Computed values

compound & symmetry & system & theory & remark & bulk modulus B [GPa] \\
\hline
MgIn₂P₂ & P6₃/mmc & - & PBEsol & - & 62 \\
Hf₅Al₄ & P6₃/mcm & - & PET-OMat-S (machine-learned potential) & - & 108 \\
MgZrAu & P4/nmm & - & r²SCAN & - & 76 \\
VMnCoCu & Pmmm & - & r²SCAN & doubtful & 129 \\
ZrPdSi & P-62m & - & r²SCAN & - & 169 \\
MnAl₆Ge₂ & P-62m & on the lattice of MnAl6Si2 & r²SCAN & - & 115 \\
Co4AgNi & P-6m2 & - & PBEsol & - & 200 \\
Y₃PdLi₂ & P4/mmm & - & PET-OMat-S (machine-learned potential) & - & 41 \\
TaWIrCo5 & Amm2 & - & PBEsol & - & 306 \\
Ni₃Fe & I4/mmm & - & CHGNet 0.3.0 (machine-learned potential) & - & 124 \\
IrGa₂ & C2/m & - & MACE-MPA-0 (machine-learned potential) & - & 123 \\
SbB₄N₅ & I-4 & on the lattice of AlB4N5 & SevenNet-l3i5 (machine-learned potential) & - & 434 \\
TiTa₂Al₂ & P4/mbm & - & PBEsol & - & 161 \\
La₂MoO₆ & Ccce & - & PET-OMat-S (machine-learned potential) & - & 94 \\
TaMnPd₆ & P4/mmm & - & MACE-MPA-0 (machine-learned potential) & - & 189 \\
CsNa2PSe4 & I-42m & - & r²SCAN & - & 21 \\
Rb₂UF₆ & P-62m & - & r²SCAN & - & 50 \\
InAl₃Sb₄ & Fmmm & - & PBEsol & - & 65 \\
SbI₂ & C2/m & - & PET-OMAD-S+D3(BJ) (machine-learned potential) & - & 22 \\
CsK₂Cl₃ & P-3m1 & - & PBEsol & - & 17 \\
HfZrTi₂Mn₂Ru₂ & P-4m2 & - & SevenNet-l3i5 (machine-learned potential) & - & 188 \\
Au3Ge & Pm-3m & - & r²SCAN & - & 124 \\
CdGaBiSe & R3m & - & vdW-DF2 & - & 31 \\
CaMg2Hf9O3 & P-3m1 & - & MACE-MPA-0 (machine-learned potential) & - & 114 \\
AgAu₅P & P4/mmm & - & PET-OMat-S (machine-learned potential) & - & 111 \\
MnFe₃ & Pmmn & - & SevenNet-0 (machine-learned potential) & - & 131 \\
Ti₂NbWCo₄Al₄ & Cm & - & SevenNet-l3i5 (machine-learned potential) & - & 171 \\
ScAgAlSn & Pmmm & - & PBEsol & - & 89 \\
Gd₂CrO₆ & I-42m & - & CHGNet 0.3.0 (machine-learned potential) & - & 104 \\
La₈AsP₃Sb₄ & I4/mmm & - & PBEsol & - & 65 \\
Sc₂ZrAs₃ & I4/mmm & - & PET-OMat-S (machine-learned potential) & - & 96 \\
CaHfCl₆ & R-3 & - & PBEsol & - & 16 \\